crystal & case & functional & remark & initial-state Zn 1s binding-energy shift (relative to its element's mean in the defect-free film) [eV] & initial-state Zn 1s binding-energy shift (relative to the same atom without the defect) [eV] \\
\hline
InGaZnO4 with an amorphous structure & Zn atom (bonded to 5 O; to 4 O without the defect; 3.74 Å from the defect) at an O vacancy (charge +2; the missing O was bonded to 1 In and 2 Ga; nearest metals Ga at 1.9 Å, Ga at 2.2 Å, In at 2.3 Å, Zn at 2.8 Å and Zn at 2.9 Å) & r²SCAN & not checked against measurements; a learned potential made the glass; without the cell's charged background, about 0.2 eV higher per unit of positive charge; with the core hole its sign may differ & 0.03 & -0.35 \\